DFT results

CrSiF6·4H2O (P21/c)
functional: r2SCAN+U+rVV10 shifted to the HSE06 gap
index of refraction at 30° to the a-axis for a wavelength of 589 nm: 1.41
refractive index nb at 589 nm: 1.44
principal index of refraction at λ = 589 nm with vibration direction 15° from c: 1.45

Cd4Te3S (Pmn21)
functional: r2SCAN+rVV10 shifted to the HSE06 gap
a-axis refractive index at 589 nm: 2.83
refractive index nb at 589 nm: 2.86
index of refraction for c-polarized light (589 nm): 2.91

RbTiSe3 (P-1)
functional: r2SCAN+rVV10 shifted to the HSE06 gap
refractive index n for 589 nm light polarised nearly perpendicular to (010): 2.55
principal index of refraction at λ = 589 nm with vibration direction 6° from c: 3.22
index of refraction at 19° to the a-axis for a wavelength of 589 nm: 4.53

Rb4Fe2O5 (C2/c)
functional: r2SCAN+U shifted to the HSE06 gap
index of refraction at 36° to the a-axis for a wavelength of 589 nm: 1.72
refractive index nb at 589 nm: 1.83
principal index of refraction at λ = 589 nm with vibration direction 50° from c: 1.86

LaCuMgTe3 (P21/m)
functional: r2SCAN+rVV10 shifted to the HSE06 gap
refractive index at 589 nm normal to the bc plane: 3.42
refractive index nb at 589 nm: 3.52
index of refraction for c-polarized light (589 nm): 3.75

Pr2CoTiO6 (P21/c)
functional: r2SCAN+U shifted to the HSE06 gap
refractive index approximately perpendicular to (001) at a wavelength of 589 nm: 2.23
index of refraction at 8° to the a-axis for a wavelength of 589 nm: 2.26
refractive index nb at 589 nm: 2.27

ScPSe3S (P-1)
functional: r2SCAN+rVV10 shifted to the HSE06 gap
principal index of refraction at λ = 589 nm with vibration direction 46° from c: 2.68
refractive index at 589 nm for light polarized at 41° to b: 2.80
refractive index nearly perpendicular to (100) at a wavelength of 589 nm: 3.12

Rb2NdTbS4 (P2/m)
functional: r2SCAN+rVV10 shifted to the HSE06 gap
RI (λ = 589 nm, ⊥ ab plane): 2.18
refractive index nb at 589 nm: 2.31
a-axis refractive index at 589 nm: 2.31

Cs4AuSF (I4mm)
functional: r2SCAN+rVV10 shifted to the HSE06 gap
n⊥c (λ = 589 nm): 2.06
index of refraction for c-polarized light (589 nm): 2.10

Cu2PdF6 (C2/c)
functional: r2SCAN shifted to the HSE06 gap
principal index of refraction at λ = 589 nm with vibration direction 19° from c: 1.70
refractive index nb at 589 nm: 1.93
index of refraction at 31° to the a-axis for a wavelength of 589 nm: 2.04

K2NaAgSe2 (Ibam)
functional: r2SCAN+rVV10 shifted to the HSE06 gap
a-axis refractive index at 589 nm: 2.31
refractive index nb at 589 nm: 2.31
index of refraction for c-polarized light (589 nm): 2.35

C22H20B2F8N4 (P-1)
functional: r2SCAN+rVV10 shifted to the HSE06 gap
principal index of refraction at λ = 589 nm with vibration direction 41° from c: 1.48
refractive index at 589 nm for light polarized at 26° to b: 1.86
index of refraction at 41° to the a-axis for a wavelength of 589 nm: 2.11

K2Be3SiAs4 (C222)
functional: r2SCAN shifted to the HSE06 gap
a-axis refractive index at 589 nm: 3.01
refractive index nb at 589 nm: 2.76
index of refraction for c-polarized light (589 nm): 3.01

NaBe2InF8 (C2/m)
functional: r2SCAN shifted to the HSE06 gap
refractive index nb at 589 nm: 1.37
a-axis refractive index at 589 nm: 1.37
index of refraction for c-polarized light (589 nm): 1.38

BaMoO4 (C2/m)
functional: r2SCAN shifted to the HSE06 gap
refractive index nb at 589 nm: 1.86
a-axis refractive index at 589 nm: 1.87
RI (λ = 589 nm, ⊥ ab plane): 1.93

Ba2Sr2BiSbO (I4mm)
functional: r2SCAN+rVV10 shifted to the HSE06 gap
n⊥c (λ = 589 nm): 3.23
index of refraction for c-polarized light (589 nm): 3.28

(C6H10N2)(ClO4)2 (P-1)
functional: r2SCAN+rVV10 shifted to the HSE06 gap
principal index of refraction at λ = 589 nm with vibration direction 35° from c: 1.58
refractive index at 589 nm for light polarized at 25° to b: 1.76
index of refraction at 47° to the a-axis for a wavelength of 589 nm: 1.77

Ba4Zr3O10 (I4/mmm)
functional: r2SCAN shifted to the HSE06 gap
n⊥c (λ = 589 nm): 2.04
index of refraction for c-polarized light (589 nm): 2.06

AcSbF8 (P21/m)
functional: r2SCAN shifted to the HSE06 gap
refractive index approximately perpendicular to (001) at a wavelength of 589 nm: 1.46
index of refraction at 9° to the a-axis for a wavelength of 589 nm: 1.47
refractive index nb at 589 nm: 1.48

NaBa3Sm3Si6O20 (Ama2)
functional: r2SCAN shifted to the HSE06 gap
a-axis refractive index at 589 nm: 1.69
refractive index nb at 589 nm: 1.70
index of refraction for c-polarized light (589 nm): 1.70

Fr3UF7 (Cm)
functional: r2SCAN+U shifted to the HSE06 gap
index of refraction at 15° to the a-axis for a wavelength of 589 nm: 1.53
principal index of refraction at λ = 589 nm with vibration direction 25° from c: 1.53
refractive index nb at 589 nm: 1.54

Li6Pd2O7 (P-1)
functional: r2SCAN shifted to the HSE06 gap
principal index of refraction at λ = 589 nm with vibration direction 4° from c: 2.47
refractive index at 589 nm for light polarized at 29° to b: 2.59
index of refraction at 35° to the a-axis for a wavelength of 589 nm: 2.86

C14H11NO4S (P-1)
functional: r2SCAN+rVV10 shifted to the HSE06 gap
principal index of refraction at λ = 589 nm with vibration direction 23° from c: 1.69
refractive index at 589 nm for light polarized at 30° to b: 1.79
index of refraction at 20° to the a-axis for a wavelength of 589 nm: 1.95

Zn2GeSiN4 (I-4)
functional: r2SCAN shifted to the HSE06 gap
n⊥c (λ = 589 nm): 2.23
index of refraction for c-polarized light (589 nm): 2.22